- rock-salt magnesium telluride: r2SCAN meta-GGA D_calc 4.79 g cm⁻³, E_compound − E_competing phases 75 meV/atom, energy of cohesion 2.97 eV atom⁻¹; vs measured: MgTe (phase not stated): density = 3.86 g/cm³, cohesive energy = 132 kcal/mol, or 2.86 eV per atom (four-coordinate structure)
- ScInTe3 [C2/m, #12]: r2SCAN+rVV10 D_calc 5.45 g cm⁻³, E_compound − E_competing phases 63 meV/atom, energy of cohesion 3.74 eV atom⁻¹